[r2SCAN] Fe13Ge3 (Pm-3m), Mg substituting for Fe (site 2 of 4), 1 in 26: lattice constant a = 5.791 Å, mean distance from the doped site to its 8 nearest neighbours = 2.555 Å, change in volume per atom = 1.169 %
[r2SCAN] tetragonal AlNi (I4_1/amd), Cu(Ni) defect, substitution level 1/18: lattice constant a = 3.481 Å, lattice constant c = 7.877 Å, mean distance from the doped site to its 12 nearest neighbours = 2.588 Å, change in volume per atom = 0.468 %
[r2SCAN] tetragonal Pd5Ti3 (P4/mmm), W(Pd) defect (next to 5 Pd and 5 Ti), substitution level 1/20: lattice constant a = 3.269 Å, lattice constant c = 11.54 Å, mean distance from the doped site to its 10 nearest neighbours = 2.761 Å, change in volume per atom = 0.396 %
[r2SCAN] orthorhombic AuScBaTe3 (Cmcm): lattice constant a = 4.398 Å, lattice constant b = 14.89 Å, lattice constant c = 11.26 Å
[r2SCAN] orthorhombic SnSi3C2Ge2 (Fmm2): lattice constant a = 6.436 Å, lattice constant b = 7.680 Å, lattice constant c = 10.62 Å
[r2SCAN] monoclinic InRh2Y2 (C2/m), Sc(Y) defect, substitution level 1/12: lattice constant a = 9.264 Å, lattice constant b = 5.873 Å, lattice constant c = 4.396 Å, mean distance from the doped site to its 15 nearest neighbours = 3.276 Å, change in volume per atom = -0.985 %
[r2SCAN] rhombohedral Hf2PSe (R3m), As(P) defect, As doping level: 14.3%: lattice constant a = 3.648 Å, lattice constant c = 19.68 Å, mean distance from the doped site to its 6 nearest neighbours = 2.630 Å, change in volume per atom = 0.777 %
[r2SCAN] tetragonal Mo3V5 (P4/mmm): lattice constant a = 3.043 Å, lattice constant c = 12.13 Å
[r2SCAN] Ti6C2O (P42/mnm): lattice constant a = 4.989 Å, lattice constant c = 9.232 Å
[r2SCAN] ScAlN2 (P2/m), Si substituting for Al (site 1 of 3), 1 in 8: lattice constant a = 5.309 Å, lattice constant b = 3.020 Å, lattice constant c = 10.12 Å, mean distance from the doped site to its 6 nearest neighbours = 2.063 Å, change in volume per atom = 0.906 %
[r2SCAN] tetragonal Fe2Sr2BaO6 (I4/mmm) (remark: not the ground state): lattice constant a = 3.916 Å, lattice constant c = 20.72 Å, density = 5.438 g/cm³, mean distance to the nearest neighbour = 2.104 Å, shortest distance between two atoms = 1.881 Å
[r2SCAN] wurtzite CdTe (P63mc), Cu substituting for Cd, 1 in 18: lattice constant a = 4.598 Å, lattice constant c = 7.557 Å, mean distance from the doped site to its 4 nearest neighbours = 2.604 Å, change in volume per atom = -1.941 %